First-principles data

With r2SCAN meta-GGA, we obtain for Al substituting for Si at the tetragonal MoSi₂(110)/Ta-terminated WC-type TaN(0001) coincidence interface (most compressed Si site substituted (one solute per 0.71 nm²), 4:9 commensurate cells, misorientation 0.1°, TaN strains 2.8% and 2.5%) (remark: not checked against measurements; an idealized interface, with no sites tried inside the TaN) a ΔE_seg from a substitutional site in bulk MoSi₂ (negative = attractive) of 0.02 eV.
Calculations on Sn substitution for Mo at the (112)[1-10] symmetric tilt GB in C11b-type MoSi₂ (A = 0.82 nm² per solute) with RPBE (remark: not checked against measurements) yield an E_seg,min (from a substitutional site in bulk MoSi₂, negative if bound) of -2.13 eV.